Simulation summary

CuInLa₂ (Fm3̄m, cubic)
functional: MACE-MPA-0 (machine-learned potential)
speed of sound (longitudinal, polycrystalline): 3.189 km s⁻¹
transverse acoustic velocity v_T in polycrystalline form: 1.486 km s⁻¹
Debye temperature Θ_D from the average sound velocity: 163.5 K